First-principles data

When Ir$_{5}$Pt (No. 65) ((001) biaxial strain, ε$_{∥}$ = +2%, ε$_{⊥}$ = 0) is calculated with WC, the calculated band gap is 0.0 eV.